DFT results

amorphous InGaZnO4, O atom (bonded to 2 In and 1 Zn; 3.92 Å from the defect) at interstitial H (charge +1; as a hydroxyl; nearest metals In at 2.5 Å, In at 2.7 Å, Ga at 2.7 Å, Ga at 2.9 Å and In at 3.1 Å) / HSE06 on r2SCAN geometries (remark: such values missed their lab check; a learned potential made the glass) / ¹⁷O QCC (C_Q) 5.82 MHz